Calculated properties

compound	space group	method	density [g/cc]	average nearest-neighbor distance [Å]	a [Å]	lattice constant c [Å]	mean P NN distance [Å]	mean As NN distance [Å]
K4CdAsP	R3m, #160	r2SCAN	2.385	2.948	5.736	27.47	2.394	2.483